Computed values

V<sub>4</sub>SiSb<sub>2</sub> in I4/mcm, #140 by r2SCAN → lattice constant a 9.856 Å, unit cell dimension c 4.646 Å, crystal density 6.996 g/cc, average nearest-neighbor distance 2.512 Å, shortest interatomic contact 2.323 Å